{"formula": "3-fold coordinated V_O in polar-phase HfO2 for Δμ(O) = −4.5 eV", "xc": "r2SCAN (Freysoldt)", "thermal ionization energy of the first trapped electron [eV]": 2.23, "E_rel (first electron) [eV]": 1.04, "defect correlation energy U [eV]": 0.528, "binding energy (BE) [eV]": 0.000}